DFT results

At the PBEsol level, stannite Cu2ZnGeS4 (space group I-42m) (+1.6% uniaxial strain along [001]) shows a mean atomic volume of 18.2 A^3/atom.
At the PET-MAD-S 1.6 (machine-learned potential) level, hexagonal Zn3Pt2Sc (space group P6/mmm) (ε_biax = +0.5% in the (0001) plane) shows a mean atomic volume of 16.3 A^3/atom.